Q: What does DFT-PBEsol give for isolated Mn_ad on Ta(110) (biaxial tension, ε = 3%) (remark: not checked against measurements)?
A: The activation energy for adatom hopping along the easiest direction is 0.453 eV.

Q: What does r2SCAN+rVV10 give for isolated Co_ad on Au(111) (biaxial tension, ε = 3%) (remark: not checked against measurements)?
A: The activation energy for adatom hopping along the easiest direction is 0.109 eV and the adatom–substrate atom exchange barrier is 0.434 eV.

Task: estimate the RPBE result for a single W adatom on Al(111) with Zn in a quarter of its top layer (remark: not checked against measurements; the adatom is metastable, as it's lower once it enters or rearranges the surface; it may sink or react before it hops; the adatom is partly embedded, or the surface buckles under it; functionals disagree on its spin; the added element's arrangement is assumed).
Answer: activation energy for adatom hopping along the easiest direction 1.008 eV and adatom–substrate atom exchange barrier 0.461 eV

Task: estimate the RPBE result for Al/Cu(111) (single adatom, 3% biaxial compression) (remark: not checked against measurements).
Answer: activation energy for adatom hopping along the easiest direction 0.040 eV

Q: What does DFT-PBEsol give for a Fe adatom on Ag(100) (remark: the same calculation in r2SCAN+rVV10 missed its lab check on barriers)?
A: The activation energy for adatom hopping along the easiest direction is 0.791 eV and the adatom–substrate atom exchange barrier is 0.499 eV.

Q: What does r2SCAN+rVV10 give for a Cr adatom on W(110) (remark: this method missed its lab check on barriers; functionals disagree on its spin)?
A: The activation energy for adatom hopping along the easiest direction is 0.397 eV.